Calculated properties

Compound & Symmetry & System & Method & Remark & Energy of formation [eV] \\
\hline
tetragonal PtNi5Se8 & I-4m2 & Se_{i} (q = 0) defect, 28-atom cell, chemical potentials of the pure elements & GGA-PBEsol & - & 2.32 \\
rhombohedral Al4Ti3C6 & R-3m & Va_{C} (q = 0) defect (next to 3 Al and 3 Ti), 52-atom cell, chemical potentials of the pure elements & r2SCAN+rVV10 & - & 0.93 \\
Rb4MnBr6 & R-3c & neutral Rb vacancy (6-fold site), 44-atom cell, from the pure elements & GGA-PBEsol & - & 3.33 \\
tetragonal RbO8 & P4/mmm & Li_{i} (q = 0) defect, 36-atom cell, Rb-rich growth conditions & r2SCAN+D3(BJ) & doubtful & -2.10 \\